WCo (space group R-3m); PBEsol+DMFT; largest lasting moment of a d shell in the paramagnet: 0.420 μB; largest instantaneous moment of a d shell: 1.541 μB; mass enhancement of the quasiparticles: 1.580
RuCo2Ni2Al5 (space group P4mm, #99); PBEsol+DMFT; largest lasting moment of a d shell in the paramagnet: 0.272 μB; largest instantaneous moment of a d shell: 1.354 μB; mass enhancement of the quasiparticles: 1.379
WC-type NbN (space group P-6m2), Sn substituting for Nb, 1 in 18; PBEsol+DMFT; largest lasting moment of a d shell in the paramagnet: 0.068 μB; largest instantaneous moment of a d shell: 1.575 μB
B2 RuAl; PBEsol+DMFT; largest lasting moment of a d shell in the paramagnet: 0.119 μB; largest instantaneous moment of a d shell: 1.410 μB
MnCo2CSn (space group P4/mmm, #123); PBEsol+DMFT; largest lasting moment of a d shell in the paramagnet: 0.925 μB; largest instantaneous moment of a d shell: 2.123 μB
Y2Co5Ni5 (space group Pmmm); PBEsol+DMFT; largest lasting moment of a d shell in the paramagnet: 0.723 μB; largest instantaneous moment of a d shell: 1.571 μB
IrNi5 (space group Amm2, #38); PBEsol+DMFT; largest lasting moment of a d shell in the paramagnet: 0.416 μB; largest instantaneous moment of a d shell: 1.059 μB; mass enhancement of the quasiparticles: 1.978
Fe2Co3Ga (space group C2/m, #12); PBEsol+DMFT; largest lasting moment of a d shell in the paramagnet: 2.255 μB; largest instantaneous moment of a d shell: 2.578 μB
CaRuBi2O8 (space group P2/m, #10), neutral missing O atom (site 1 of 3), 24 atoms per supercell; PBEsol+DMFT; largest lasting moment of a d shell in the paramagnet: 0.551 μB; largest instantaneous moment of a d shell: 1.750 μB
Fe15Co (space group Pm-3m, #221), neutral missing Fe atom (site 4 of 4), 32 atoms per supercell; PBEsol+DMFT; largest lasting moment of a d shell in the paramagnet: 2.112 μB; largest instantaneous moment of a d shell: 2.536 μB
Ni7Al (space group Fm-3m, #225); PBEsol+DMFT; largest lasting moment of a d shell in the paramagnet: 0.224 μB; largest instantaneous moment of a d shell: 1.036 μB
GeCu2O4 (space group C2/c, #15), Sn substituting for Ge, site fraction 1/4; PBEsol+DMFT; largest lasting moment of a d shell in the paramagnet: 0.865 μB; largest instantaneous moment of a d shell: 0.943 μB
TiNi7 (space group P-6m2, #187), neutral Ti-on-Ni antisite (site 1 of 3), 24 atoms per supercell; PBEsol+DMFT; largest lasting moment of a d shell in the paramagnet: 0.281 μB; largest instantaneous moment of a d shell: 1.614 μB
FeAl2 (space group Fd-3m); PBEsol+DMFT; largest lasting moment of a d shell in the paramagnet: 0.319 μB; largest instantaneous moment of a d shell: 1.691 μB
Fe9AlGa2 (space group Immm, #71); PBEsol+DMFT; largest lasting moment of a d shell in the paramagnet: 2.252 μB; largest instantaneous moment of a d shell: 2.562 μB
Rh6Al2B (space group Fm-3m, #225); PBEsol+DMFT; largest lasting moment of a d shell in the paramagnet: 0.071 μB; largest instantaneous moment of a d shell: 1.244 μB; mass enhancement of the quasiparticles: 1.145
ZnVF5 (space group C2/c, #15); PBEsol+DMFT; largest lasting moment of a d shell in the paramagnet: 1.965 μB; largest instantaneous moment of a d shell: 2.082 μB
MnFe4PtNi4 (space group P4mm, #99), (110) surface plane, 3.6 Å thick film; PBEsol+DMFT; largest lasting moment of a d shell in the paramagnet: 3.967 μB; largest instantaneous moment of a d shell: 4.051 μB
FeGa (space group R-3m, #166), Pb substituting for Fe (site 1 of 3), site fraction 1/13; PBEsol+DMFT; largest lasting moment of a d shell in the paramagnet: 1.624 μB; largest instantaneous moment of a d shell: 2.227 μB
CaMnSb2 (space group P4/nmm, #129), (100) surface plane, 4.3 Å thick film; PBEsol+DMFT (remark: not the ground state); largest lasting moment of a d shell in the paramagnet: 3.670 μB; largest instantaneous moment of a d shell: 3.785 μB
WVS2Se2 (space group P1, #1), Bi substituting for S (site 4 of 4), site fraction 1/8; PBEsol+DMFT; largest lasting moment of a d shell in the paramagnet: 0.390 μB; largest instantaneous moment of a d shell: 1.865 μB
Cr3GaTiSe8 (space group R3m), neutral Cr vacancy, 26-atom cell; PBEsol+DMFT; largest lasting moment of a d shell in the paramagnet: 3.199 μB; largest instantaneous moment of a d shell: 3.422 μB
MoGeO2 (space group R-3m, #166), (11-20) surface plane, 5.6 Å thick film; PBEsol+DMFT; largest lasting moment of a d shell in the paramagnet: 0.065 μB; largest instantaneous moment of a d shell: 1.600 μB; mass enhancement of the quasiparticles: 1.059
Fe3Pt2 (space group I4/mmm); PBEsol+DMFT; largest lasting moment of a d shell in the paramagnet: 2.725 μB; largest instantaneous moment of a d shell: 2.904 μB